DFT results

| Crystal | Space group | System | Theory | Remark | Result |
|---|---|---|---|---|---|
| CaAuAs | P63mc | (11-20) surface, 8.8 Å film | TM | - | ionization potential 4.22 eV |
| PtSSe | P-3m1 | sheet, 2 layers | HSE06+BSE | - | binding energy of the lowest direct exciton 0.320 eV; energy of the lowest bright exciton 1.338 eV |
| BaZn2Al | R3m | V_Ba^{0} center, 32-atom supercell | WC | - | density of states within about 0.4 eV of the Fermi level 0.558 states/eV per atom |
| ZrTi3Se8 | R-3m | sheet, 2 layers | r²SCAN+rVV10 | - | calculated band gap 0.00 eV |
| (110)-oriented HfTi2V2N5 surface | I4/mmm | 8.5 Å thin film | PET-OMat-S (machine-learned potential) | - | surface energy 0.93 J/m² |
| Sc2Mn3Al | R-3m | Lu substituting for Sc, 1 in 8 | r²SCAN+SOC | - | substitution energy 0.32 eV |
| NbSn2S5Se | P1 | - | vdW-DF3-opt2 | - | density of states within about 0.4 eV of the Fermi level 0.262 states/eV per atom |
| Zr3SnTe8 | P63mc | - | rMS-RPBEl | - | density of states within about 0.4 eV of the Fermi level 0.369 states/eV per atom |
| HfPt9Zn2 | P4/mmm | - | r2SCAN meta-GGA | - | lattice constant a 3.948 Å; lattice constant c 11.71 Å |
| Ca5Ag | C2/m | neutral Ca vacancy (12-fold site), 36-atom cell, Ca-rich | MS-PBEl | doubtful: it includes the strain energy of another functional's geometry | defect formation energy 0.93 eV |
| (110)-oriented Au5Ag4Zn4 surface | I4/m | 21.3 Å thin film | SG4 | doubtful: it includes the strain energy of another functional's geometry | surface energy 1.19 J/m² |
| Sc2Cu2Bi | P4/mbm | V_Sc^{0} center, 30-atom simulation cell, with respect to the elemental phases | GAM | doubtful: it includes the strain energy of another functional's geometry | defect formation energy 2.63 eV |